First-principles data

HSE06 run on K₂MgCl₂I₂ (I4/mmm), at 2 GPa finished: calculated smallest direct gap = 4.929 eV, median energy of the optical transitions = 9.410 eV
r2SCAN0 run on Y₄Hf₃Ge₃O₁₈ (Cm) finished: calculated smallest direct gap = 6.731 eV
N12-SX run on magnesium nickel oxide Mg₂NiO₄ (Imma) finished: calculated smallest direct gap = 2.470 eV
r2SCAN0 run on In₄PAsBiSb (Pm) (remark: doubtful) finished: calculated smallest direct gap = 0.466 eV